DFT results

Crystal, Space group, Method, Remark, ΔE_mix vs. R3m ScAsO3 and R3m ScSbO3 [meV per atom]
rhombohedral Sc4Sb3AsO12, No. 160, HSE12s, doubtful: it includes the strain energy of another functional's geometry, 2.355